Computed values

the 180° domain wall on (10-10) in wurtzite BN, the zigzag inversion boundary IDB* / r2SCAN meta-GGA (remark: not checked against measurements; the path didn't fully converge) / ΔE‡ for a one-step displacement of the whole domain wall, per wall area: 1614.5 mJ/m²
(010)-oriented 180° domain boundary in polar orthorhombic HfO2, space group Pca2_1, same tetragonal pattern in both domains, no polar-layer offset, +3% strain along a and 0% along b, both perpendicular to the polarization / LDA on r²SCAN+rVV10 geometries (remark: not checked against measurements; the step's two ends differ) / barrier for rigid one-step wall motion, O staying in its cation tetrahedron: 112.2 mJ/m²